Computed values

gaseous AlMe3(PH3)⁻, doublet, anion of: trimethyl(phosphine)aluminium | ωB97X-D3(BJ) (remark: the ion is at best metastable) | Al–C interatomic distance (central atom to ligand): 2.010 Å | Al-P internuclear distance: 2.511 Å | minimum bond angle θ(C–Al–C): 112 deg | largest C–Al–C bond angle: 113 deg | smallest angle between Al–C and Al–P bonds at the same Al atom: 105 deg | maximum bond angle θ(C-Al-P): 110 deg
the reaction CH3OH* → CH2OH* + H* on Al/Ir-terminated IrAl(110) | RPBE//rev-vdW-DF2 (remark: not checked against measurements) | reaction energy relative to isolated adsorbed species, without coadsorbate interactions: -0.08 eV